Computed values

crystal, symmetry, theory, net spin moment [μB/atom]
PdGa7Al8Sb16, "P1, triclinic", DFT (PBEsol), 0.0